Relaxed structures from a DFT study of Hf on Ga's site near the interface of amorphous HfO2 on amorphous InGaZnO4

They can include metastable forms and reference structures, such as a clean host or a free molecule. Learned potentials proposed many of the starting structures, and made any amorphous part.

A periodic cell (Ga19Hf41In20O160Zn20, net moment 1 μB), relaxed in HSE06:
260
Lattice="11 0 0 0 11 0 0 0 26.3517" pbc="T T T"
O 7.873 1.046 0.019
O 6.034 8.43 0.081
In 1.687 9.338 0.25
O 5.144 0.114 0.448
O 4.343 5.739 0.406
O 3.408 8.299 0.634
Ga 0.849 4.354 0.72
In 9.495 2.181 0.871
O 10.357 5.621 0.877
Zn 5.165 2.047 0.965
O 0.17 7.99 1.114
O 7.639 9.802 1.493
O 7.155 5.45 1.631
Zn 6.941 7.504 1.572
In 4.809 9.593 1.783
O 0.702 10.323 1.841
In 1.837 1.071 1.912
In 9.674 9.554 1.865
Zn 7.225 0.614 2.011
O 0.749 2.885 2.003
O 1.812 5.41 1.965
O 3.612 2.183 2.192
O 6.609 2.468 2.232
Ga 8.956 5.545 2.219
In 3.598 6.632 2.161
O 8.753 7.478 2.283
Ga 0.618 6.798 2.469
O 9.203 0.939 2.648
O 9.207 3.711 2.63
O 5.308 7.787 2.739
Zn 6.105 4.232 2.795
O 3.175 10.475 2.774
Zn 2.909 3.807 2.908
O 1.956 7.867 3.095
O 4.459 4.955 3.425
O 5.831 10.884 3.367
O 10.425 5.976 3.64
Ga 1.63 9.653 3.568
Zn 4.195 0.947 3.689
Zn 8.097 2.448 3.748
In 0.056 3.884 3.8
O 10.24 9.325 3.925
O 1.189 0.619 4.077
O 7.572 6.017 4.396
In 9.069 7.624 4.509
In 10.171 0.406 4.595
O 1.952 4.066 4.586
In 5.721 7.216 4.7
Ga 6.815 10.39 4.815
O 6.653 3.199 4.895
O 3.626 6.889 4.965
O 7.231 8.652 4.965
O 8.156 0.661 5.222
O 10.214 2.658 5.209
O 3.687 1.71 5.375
O 2.11 9.501 5.405
In 3.581 4.884 5.553
Ga 7.125 4.769 5.658
Zn 5.386 2.116 6.044
In 1.992 0.639 6.087
Ga 2.991 8.086 6.156
O 5.958 0.069 6.313
O 5.583 5.62 6.251
O 9.804 7.557 6.509
O 10.968 10.758 6.507
O 4.756 8.458 6.785
Zn 0.312 8.829 6.819
Ga 10.586 3.132 6.956
Ga 7.74 0.959 7.065
O 8.177 4.771 7.109
O 10.943 4.888 7.414
O 1.762 7.541 7.393
Ga 4.881 10.148 7.489
O 0.966 1.988 7.619
O 3.206 4.619 7.599
O 6.419 2.189 7.693
O 9.155 2.18 7.738
Zn 5.623 6.931 7.71
O 3.151 10.754 7.707
Hf 9.38 6.181 7.896
Zn 1.641 5.703 8.023
O 8.477 10.599 8.075
In 10.393 0.48 8.435
O 7.437 7.194 8.592
In 7.675 3.498 8.811
O 0.589 9.679 8.95
O 5.783 10.403 9.056
Zn 2.052 2.283 9.154
Ga 4.132 4.592 9.279
O 4.587 6.483 9.276
In 7.587 9.188 9.258
Ga 2.4 10.042 9.253
Zn 5.553 1.425 9.449
O 3.947 2.724 9.549
O 9.084 4.771 9.535
O 10.338 7.038 9.544
O 3.658 8.928 9.981
O 6.053 4.48 10.061
O 2.437 5.439 10.186
O 2.232 0.488 10.324
O 7.259 2.078 10.306
Ga 10.936 8.644 10.342
O 10.12 1.052 10.411
In 6.359 6.54 10.572
Ga 3.189 7.187 10.583
O 9.19 9.236 10.722
Ga 9.673 5.865 10.842
O 1.409 2.744 10.965
O 6.469 8.673 11.013
Ga 4.961 9.859 11.052
O 1.478 7.961 11.165
O 5.129 0.7 11.285
In 8.357 0.663 11.343
Zn 0.68 0.682 11.529
In 3.437 1.841 11.567
Zn 6.681 3.308 11.747
Ga 1.707 4.393 11.656
O 8.163 6.404 11.715
O 10.875 5.003 11.89
O 4.559 6.739 11.924
O 3.463 3.891 12.251
O 0.249 9.902 12.459
In 8.523 8.497 12.599
In 9.942 3.202 12.733
O 4.277 9.451 12.738
O 8.042 2.232 12.862
Ga 4.447 5.221 12.92
Ga 1.089 8.311 13
O 7.924 10.561 13.018
O 10.888 1.495 13.243
O 6.168 4.513 13.19
O 2.732 1.02 13.341
O 10.401 7.452 13.322
O 1.996 6.638 13.489
Zn 5.488 8.221 13.452
O 1.106 3.896 13.636
Zn 7.727 5.817 13.766
O 7.205 7.661 13.889
Zn 10.408 10.691 13.968
O 9.372 4.652 14.085
Hf 0.218 5.731 14.202
Zn 3.355 10.313 14.151
Hf 1.537 2.101 14.501
Hf 7.458 0.935 14.622
O 1.861 8.851 14.718
O 4.258 5.515 14.752
O 5.708 2.244 15.082
Hf 2.993 7.12 15.286
O 4.694 8.223 15.298
O 9.044 10.888 15.339
Hf 5.657 4.219 15.425
O 0.735 0.302 15.512
O 8.511 2.36 15.69
O 7.32 5.202 15.722
O 6.151 10.824 15.739
O 2.96 2.654 15.858
O 1.638 5.655 15.861
O 0.196 2.766 15.967
O 10.197 6.031 15.967
O 3.402 10.734 16.052
Hf 9.171 4.28 16.246
Hf 4.566 1.258 16.538
Hf 10.054 1.164 16.566
Hf 1.321 9.723 16.731
Hf 5.838 9.023 16.762
O 7.513 8.039 16.935
O 2.409 7.858 17.134
O 10.82 8.26 17.142
O 5.373 4.255 17.354
Hf 1.78 3.353 17.494
Hf 0.607 6.413 17.489
O 10.879 4.328 17.665
O 10.513 10.604 17.795
O 5.088 7.393 17.891
O 8.292 4.599 17.994
O 5.873 1.462 18.05
Hf 9.041 8.739 18.136
Hf 6.741 6.098 18.162
O 9.354 1.963 18.286
O 3.482 2.257 18.26
O 2.273 10.262 18.344
O 5.119 9.905 18.506
O 7.979 10.393 18.543
O 2.102 5.142 18.569
O 1.047 1.989 18.675
Hf 3.552 8.495 19.016
Hf 5.219 3.199 19.17
O 8.127 7.174 19.201
Hf 9.839 3.744 19.321
O 10.584 6.126 19.331
Hf 9.686 0.387 19.631
Hf 6.321 0.24 19.746
Hf 2.569 0.837 19.684
O 5.839 5.279 19.704
O 1.66 7.76 19.67
O 9.986 8.993 19.951
O 6.844 2.496 20.174
O 4.565 1.268 20.367
Hf 1.374 5.762 20.393
O 8.643 4.747 20.546
O 0.539 0.159 20.602
O 4.258 7.583 20.648
O 3.007 9.912 20.6
O 9.722 2.163 20.747
O 0.418 4.027 20.732
O 4.16 3.825 20.791
O 8.111 0.157 20.901
Hf 9.25 6.654 20.923
Hf 0.795 9.12 21.029
O 2.274 1.994 21.376
O 5.988 9.915 21.43
Hf 4.656 5.717 21.598
Hf 7.502 3.554 21.744
O 0.155 7.026 21.741
O 7.915 7.818 21.85
Hf 0.388 2.217 21.873
O 2.537 5.94 21.991
Hf 4.183 9.225 22.248
Hf 4.114 2.33 22.323
O 6.498 5.217 22.282
Hf 7.906 9.769 22.374
O 2.073 8.691 22.587
O 10.076 9.553 22.556
O 4.025 0.225 22.828
O 6.141 2.424 22.87
O 8.943 5.634 22.851
O 5.079 7.389 23.077
O 8.682 2.904 23.246
O 4.133 4.287 23.203
O 0.603 0.812 23.447
O 0.377 3.382 23.518
Hf 1.515 6.98 23.456
Hf 7.238 6.73 23.553
O 8.499 0.108 23.984
O 7.247 8.762 24.088
O 3.236 2.111 24.284
Hf 9.68 4.415 24.338
Hf 10.385 10.418 24.364
O 3.954 9.268 24.477
O 6.1 0.307 24.558
Hf 7.287 1.988 24.565
O 0.079 6.024 24.586
O 2.941 6.348 24.68
Hf 4.098 0.236 24.858
O 5.877 5.857 24.873
O 0.607 8.631 24.884
Hf 1.182 2.064 25.004
Hf 3.97 4.37 25.167
O 8.48 6.343 25.238
Hf 4.566 7.432 25.302
O 8.231 3.588 25.599
O 5.537 3.089 25.701
Hf 7.272 10.024 25.758
O 10.761 0.819 25.898
O 10.725 3.349 25.93
Hf 10.136 7.275 25.856
O 9.288 9.244 25.863
O 2.232 3.699 25.997
O 2.346 0.386 26.099
Zn 6.844 4.816 26.201

A periodic cell (Ga39Hf81In40O320Zn40, charge +1), relaxed in HSE06:
520
Lattice="11 11 0 -11 11 0 0 0 26.3517" pbc="T T T"
O -3.122 12.044 0.035
O -4.954 8.417 0.113
O 6.043 8.443 0.089
O 7.902 12.085 0.059
In -9.293 9.327 0.248
In 1.693 9.347 0.248
O 4.345 5.747 0.419
O 4.361 16.731 0.43
O -5.827 11.089 0.464
O 5.163 11.131 0.484
O 3.411 8.308 0.648
Ga 0.855 4.344 0.705
O -7.577 8.288 0.658
Ga 0.859 15.342 0.737
In -1.423 2.126 0.913
O -0.622 5.621 0.87
In -1.488 13.17 0.875
O -0.615 16.621 0.906
Zn -5.813 13.027 0.956
Zn 5.197 13.061 1.019
O 0.163 7.993 1.125
O 0.195 18.982 1.122
O -3.339 9.786 1.512
O 7.657 9.811 1.506
Zn -4.045 7.487 1.595
Zn 6.957 7.503 1.559
O -3.829 16.449 1.624
O -3.825 5.423 1.677
In -6.17 9.568 1.804
In 4.82 9.596 1.796
In -1.312 9.534 1.876
O -10.273 10.305 1.857
O 0.719 10.317 1.863
In -9.129 12.045 1.905
In 1.861 12.062 1.928
In -1.308 20.541 1.867
O 0.75 2.848 1.982
O 1.82 5.384 1.969
Zn -3.763 11.599 2.021
Zn 7.251 11.62 2.048
O 0.748 13.866 2.014
O 1.835 16.383 1.993
Ga -2.009 5.515 2.208
In 3.598 6.638 2.166
O -7.369 13.166 2.192
O 3.623 13.173 2.228
Ga -2.035 16.54 2.235
In 3.618 17.617 2.181
O -2.244 7.445 2.331
O -4.394 13.454 2.255
O -2.235 18.474 2.289
O 6.582 13.437 2.39
Ga 0.621 6.779 2.458
Ga 0.635 17.779 2.47
O -1.77 3.678 2.626
O -1.787 14.709 2.644
O 5.324 7.778 2.735
O -1.793 11.944 2.668
O 9.232 11.904 2.682
O -5.672 7.756 2.781
O -7.805 10.455 2.798
O 3.191 10.462 2.821
Zn -4.891 15.232 2.752
Zn 2.932 3.799 2.88
Zn 2.934 14.803 2.931
Zn 6.171 15.238 2.91
O 1.955 7.848 3.095
O 1.976 18.838 3.117
O 4.476 4.937 3.425
O -5.15 10.868 3.382
O 5.847 10.854 3.396
O 4.492 15.928 3.491
O -0.553 5.933 3.631
Ga -9.361 9.629 3.569
Ga 1.629 9.635 3.576
Zn -6.782 11.937 3.691
Zn 4.229 11.943 3.715
Zn -2.907 13.445 3.747
O -0.557 16.968 3.653
In 0.09 3.857 3.784
Zn 8.14 13.464 3.828
In 0.07 14.875 3.807
O -0.75 9.318 3.937
O -0.733 20.299 3.928
O -9.795 11.604 4.094
O 1.207 11.613 4.101
O -3.401 17.001 4.382
In -1.925 7.603 4.522
In -1.91 18.608 4.511
O 1.983 4.029 4.574
O -3.379 5.983 4.555
In -0.826 11.407 4.594
In 10.186 11.369 4.601
O 1.965 15.04 4.606
In -5.247 7.154 4.741
In 5.747 7.212 4.683
Ga -4.18 10.364 4.833
Ga 6.837 10.38 4.84
O 3.645 6.882 4.932
O -4.333 14.177 4.925
O -3.767 8.628 4.982
O 7.255 8.64 4.987
O 3.656 17.858 5.001
O 6.792 14.255 5.063
O -0.781 2.643 5.195
O -2.838 11.635 5.241
O -0.782 13.657 5.216
O 8.179 11.647 5.254
O 2.059 9.446 5.432
O -8.916 9.465 5.418
O -7.293 12.675 5.386
O 3.734 12.713 5.411
In 3.603 4.882 5.523
Ga -3.855 15.76 5.648
In 3.587 15.86 5.583
Ga -3.766 4.808 5.915
In -8.99 11.599 6.088
In 2 11.645 6.091
Zn -5.601 13.094 6.052
Zn 5.44 13.146 6.063
O 5.608 5.632 6.22
Ga 3.006 8.046 6.151
Ga -8.019 8.059 6.164
O -5.399 5.585 6.34
O -5.033 11.051 6.333
O 5.971 11.08 6.325
O -1.099 7.505 6.46
O -0.038 10.762 6.495
O -1.188 18.538 6.513
O -0.039 21.729 6.516
Zn 0.366 8.808 6.746
O -6.28 8.475 6.788
O 4.77 8.453 6.752
Zn 0.328 19.799 6.81
Ga -0.362 3.061 6.938
Ga -0.409 14.113 6.966
Ga -3.262 11.943 7.074
Ga 7.74 11.963 7.092
O -2.818 15.769 7.11
O 0.061 4.774 7.432
O -2.684 4.896 7.411
O 1.812 7.455 7.395
O -0.049 15.863 7.443
O 1.759 18.5 7.401
Ga -6.123 10.147 7.512
Ga 4.871 10.141 7.466
O 0.997 1.927 7.609
O 3.296 4.55 7.555
Ga -1.257 6.098 7.586
O 0.971 12.967 7.609
O 3.201 15.567 7.606
Zn 5.648 6.929 7.686
Zn -5.48 6.956 7.748
O -7.857 10.742 7.725
O 3.132 10.714 7.689
O -4.574 13.181 7.702
O -1.838 13.157 7.746
O 6.468 13.222 7.722
O -1.809 2.176 7.759
Hf -1.603 17.167 7.906
Zn 1.733 5.628 8.059
O -2.547 10.592 8.102
O 8.468 10.594 8.093
Zn 1.652 16.675 8.11
In -0.612 11.415 8.42
In 10.398 11.435 8.442
O -3.559 18.193 8.586
O -3.842 7.284 8.705
O 0.571 9.546 8.832
In -3.311 14.485 8.799
In -3.206 3.452 8.934
O 5.767 10.375 9.026
O 0.598 20.662 8.962
Zn 2.064 2.268 9.147
O -5.24 10.432 9.08
O 4.605 6.472 9.231
Ga 2.352 9.997 9.231
Zn 2.026 13.268 9.157
Ga 4.182 4.566 9.257
O -0.775 6.679 9.33
In -3.435 9.184 9.279
In 7.559 9.181 9.254
Ga -8.594 10.032 9.283
Ga 4.173 15.547 9.257
O 4.478 17.43 9.3
Zn 5.519 12.389 9.443
Zn -5.45 12.422 9.466
O -7.045 13.703 9.543
O 3.931 13.703 9.549
O -1.926 15.765 9.543
O -0.674 18.036 9.563
O -7.333 8.923 10.008
O 3.613 8.903 9.977
O -4.939 15.475 10.035
O 6.097 15.479 10
O 2.458 5.41 10.09
Ga -0.108 8.332 10.06
O 2.327 16.442 10.173
O -8.77 11.496 10.331
O 2.153 11.463 10.262
O 7.193 12.94 10.296
O -3.742 13.091 10.312
O -0.892 0.978 10.411
O -0.887 11.963 10.385
Ga -0.083 19.649 10.356
Ga 3.173 7.151 10.531
O -2.006 3.976 10.611
In 6.339 6.543 10.57
In -4.681 6.587 10.559
O -1.722 9.039 10.611
Ga 3.152 18.166 10.587
O 9.16 9.222 10.714
Ga -1.385 5.697 10.788
O 1.37 2.777 10.921
Ga -1.348 16.862 10.853
O 1.389 7.883 11.05
O 6.432 8.671 10.991
O 1.388 13.723 10.967
O -4.505 8.767 11.096
Ga 4.904 9.814 11.066
Ga -6.042 9.881 11.092
O 5.016 11.64 11.248
O 1.466 18.987 11.173
O -5.873 11.728 11.324
In 8.349 11.625 11.366
In -2.625 11.735 11.373
Zn 0.681 0.692 11.538
Zn 0.656 11.616 11.543
Ga 1.713 4.42 11.622
O -2.832 6.443 11.62
In 3.388 12.838 11.56
In -7.576 12.859 11.571
Ga 1.67 15.385 11.642
Zn -4.339 14.33 11.743
Zn 6.806 14.346 11.699
O -2.862 17.409 11.71
O 0.011 5.218 11.883
O -6.455 6.743 11.909
O 4.533 6.722 11.861
O -0.163 15.985 11.902
O 3.491 3.92 12.16
O 3.438 14.908 12.21
In -1.131 3.232 12.449
In -2.439 8.478 12.533
O 0.305 9.941 12.546
O 0.218 20.91 12.453
In -2.468 19.486 12.616
O 4.236 9.412 12.758
O -6.726 9.464 12.771
In -1.059 14.221 12.816
Ga 4.429 5.245 12.913
Ga 1.057 8.311 12.932
O 7.982 13.162 12.881
O -2.972 13.271 12.869
Ga 4.456 16.21 12.892
O 7.882 10.508 13.005
O -2.991 10.571 12.992
Ga 1.076 19.327 13.009
O 6.177 15.517 13.138
O -0.165 1.58 13.179
O -0.152 12.487 13.24
O -4.845 15.533 13.175
O -0.617 7.494 13.337
O -8.331 12.033 13.315
O 2.699 12.025 13.336
O -0.612 18.455 13.312
O 2.015 6.706 13.439
Zn -5.476 8.257 13.469
Zn 5.505 8.289 13.521
O 1.977 17.649 13.489
O 1.185 3.937 13.58
O 1.079 14.893 13.645
Zn -3.244 5.807 13.697
O -3.762 7.653 13.838
Zn -3.299 16.819 13.788
O 7.198 7.66 13.895
Zn 10.404 10.755 13.947
O -1.596 4.608 13.965
Zn -0.618 10.67 14.008
Hf 0.219 5.738 14.112
Zn -7.674 10.346 14.149
O -1.65 15.685 14.111
Zn 3.291 10.31 14.152
Hf 0.22 16.742 14.221
Hf 1.48 2.161 14.459
Hf 1.508 13.087 14.519
Hf -3.551 11.945 14.633
Hf 7.434 11.954 14.602
O 4.25 5.538 14.733
O 1.843 8.866 14.739
O 4.26 16.514 14.724
O 1.858 19.861 14.71
O -5.309 13.259 15.077
O 5.677 13.253 15.076
Hf 2.974 7.158 15.273
O -6.289 8.218 15.306
O 4.698 8.235 15.34
O 9.024 10.899 15.304
Hf 3.002 18.129 15.275
O -1.987 10.888 15.366
Hf -5.362 15.235 15.431
Hf 5.671 15.229 15.403
O -10.295 11.31 15.483
O 0.716 11.322 15.536
O -3.65 5.184 15.634
O -4.863 10.831 15.726
O 6.123 10.831 15.742
O -2.515 13.366 15.695
O 8.469 13.355 15.697
O -3.694 16.204 15.74
O 1.636 5.682 15.81
O -8.076 13.647 15.84
O 0.154 2.777 15.936
O -0.807 6.016 15.894
O 2.926 13.651 15.864
O 1.644 16.67 15.864
O 0.142 13.787 15.958
O -0.797 17.037 15.986
O -7.617 10.742 16.051
O 3.37 10.756 16.054
Hf -1.825 4.277 16.175
Hf -1.823 15.283 16.268
Hf -0.977 1.165 16.545
Hf -6.457 12.271 16.533
Hf 4.562 12.26 16.539
Hf -0.968 12.167 16.582
Hf -9.683 9.742 16.721
Hf 1.322 9.726 16.739
Hf -5.158 9.029 16.772
Hf 5.852 9.04 16.791
O -3.487 8.039 16.939
O 7.522 8.039 16.943
O 2.4 7.861 17.142
O -0.195 8.258 17.13
O 2.416 18.872 17.124
O -0.171 19.268 17.148
O 5.412 15.284 17.34
Hf 0.583 6.402 17.43
O -5.655 15.256 17.353
Hf 1.77 3.35 17.482
Hf 1.779 14.359 17.505
Hf 0.622 17.427 17.503
O -0.124 4.337 17.634
O -0.113 15.335 17.681
O -0.495 10.606 17.806
O 10.5 10.612 17.783
O -2.695 4.626 17.94
O -5.91 7.403 17.898
O 5.101 7.41 17.922
O -5.143 12.464 18.044
O -2.705 15.605 18.01
Hf -1.957 8.75 18.139
O 5.875 12.475 18.054
Hf -1.952 19.743 18.143
Hf -4.254 6.108 18.169
Hf -4.253 17.109 18.171
O -1.659 1.968 18.274
O -8.737 10.269 18.343
O -1.648 12.974 18.3
O -7.531 13.261 18.255
O 3.491 13.28 18.267
O 2.276 10.264 18.359
O 2.092 5.147 18.541
O -5.889 9.912 18.512
O 5.115 9.927 18.522
O -3.03 10.401 18.546
O 7.975 10.392 18.547
O 2.113 16.149 18.577
O 1.033 1.993 18.667
O 1.054 12.987 18.678
Hf -7.45 8.5 19.014
Hf 3.554 8.505 19.029
O -2.874 7.193 19.211
Hf -5.791 14.199 19.167
Hf 5.232 14.216 19.166
O -2.868 18.176 19.211
Hf -1.173 3.757 19.285
O -0.413 6.148 19.308
Hf -1.154 14.753 19.339
O -0.411 17.124 19.345
Hf -1.313 11.388 19.646
Hf 9.687 11.404 19.623
O -5.162 5.295 19.705
O 1.676 7.78 19.697
Hf -4.682 11.245 19.746
Hf -8.445 11.841 19.686
Hf 2.581 11.844 19.691
O -5.157 16.276 19.709
O 1.66 18.758 19.665
Hf 6.326 11.255 19.753
O -1.009 9.013 19.956
O -1.007 19.983 19.958
O -4.164 13.492 20.17
O 6.849 13.514 20.186
Hf 1.371 5.774 20.363
O -6.447 12.271 20.368
O 4.576 12.277 20.376
Hf 1.382 16.762 20.403
O -2.37 4.761 20.509
O -8.005 9.913 20.603
O 3.016 9.928 20.619
O -10.467 11.165 20.599
O 0.545 11.172 20.619
O -2.346 15.752 20.572
O -1.284 2.184 20.728
O 0.404 4.045 20.717
O -6.744 7.59 20.653
O 4.27 7.595 20.665
O 0.434 15.024 20.742
O -1.269 13.165 20.756
O -6.835 14.827 20.798
O 4.173 14.83 20.796
Hf -1.747 6.656 20.912
O -2.892 11.16 20.909
O 8.123 11.163 20.905
Hf -1.744 17.667 20.934
Hf 0.801 9.128 21.04
Hf 0.802 20.123 21.029
O -5.011 9.915 21.433
O 5.998 9.93 21.445
O -8.737 13.002 21.379
O 2.292 12.996 21.39
Hf 4.66 5.722 21.598
Hf 4.665 16.719 21.602
O 0.153 7.03 21.737
Hf -3.515 14.555 21.739
O 0.165 18.029 21.75
Hf -3.462 3.563 21.752
Hf 0.374 2.243 21.87
O -3.066 7.819 21.868
Hf 0.402 13.21 21.876
O -3.088 18.829 21.858
O 2.537 5.931 21.973
O 2.545 16.939 22.003
Hf -6.815 9.219 22.247
O -4.496 5.217 22.284
Hf 4.192 9.239 22.261
Hf -6.892 13.329 22.324
Hf 4.137 13.338 22.33
O -4.498 16.226 22.292
Hf -3.096 9.773 22.383
Hf 7.912 9.777 22.381
O 2.083 8.689 22.598
O -0.923 9.561 22.567
O 2.078 19.692 22.594
O -0.92 20.554 22.566
O -2.065 5.599 22.835
O -6.974 11.219 22.833
O 4.051 11.24 22.85
O -4.862 13.42 22.877
O 6.172 13.442 22.894
O -2.047 16.664 22.875
O -5.916 7.385 23.082
O 5.087 7.404 23.093
O -2.259 2.871 23.23
O 4.135 4.288 23.21
O -2.323 13.917 23.236
O 4.146 15.288 23.215
O 0.595 0.822 23.447
Hf 1.53 6.965 23.436
O 0.408 3.397 23.522
O 0.617 11.811 23.461
O 0.381 14.377 23.526
Hf 1.525 17.979 23.464
Hf -3.759 6.727 23.558
Hf -3.756 17.742 23.564
O -2.498 11.12 23.991
O 8.513 11.114 24.013
O -3.767 8.77 24.098
O 7.267 8.774 24.106
Hf -1.313 4.42 24.33
O -7.761 13.103 24.29
O 3.252 13.123 24.303
Hf -1.308 15.41 24.331
Hf -0.611 10.423 24.369
Hf 10.402 10.413 24.368
O -7.038 9.261 24.49
O 3.963 9.287 24.497
O 0.091 6.027 24.577
O -4.893 11.308 24.569
O 6.121 11.325 24.593
Hf -3.703 12.985 24.563
Hf 7.336 12.992 24.564
O 0.087 17.022 24.597
O 2.952 6.353 24.681
O 2.948 17.348 24.701
O -5.113 5.863 24.89
O 0.614 8.643 24.891
Hf -6.889 11.229 24.859
Hf 4.121 11.255 24.88
O -5.122 16.862 24.881
O 0.618 19.628 24.892
Hf 1.194 2.067 24.993
Hf 1.192 13.066 25.014
Hf 3.986 4.378 25.171
O -2.5 6.378 25.224
Hf 3.974 15.363 25.179
Hf -6.424 7.428 25.313
Hf 4.568 7.444 25.307
O -2.521 17.347 25.269
O -2.801 3.642 25.537
O -2.753 14.579 25.597
O -5.454 14.089 25.709
Hf -0.845 7.286 25.84
Hf -3.727 10.02 25.772
Hf 7.291 10.037 25.776
O 5.532 14.103 25.763
O -0.199 0.8 25.918
O -0.286 3.335 25.93
O -1.707 9.249 25.867
O -0.225 11.817 25.914
O -0.267 14.352 25.94
Hf -0.852 18.269 25.868
O -1.693 20.247 25.885
O 2.24 3.702 25.994
O 2.239 14.695 26.015
O -8.626 11.374 26.116
O 2.363 11.394 26.125
Zn -4.195 4.799 26.241
Zn -4.119 15.83 26.184
